r2SCAN predicts that InSeO₃F (100) in P2₁/m, monoclinic (8.4 Å film) has a computed band gap of 3.25 eV.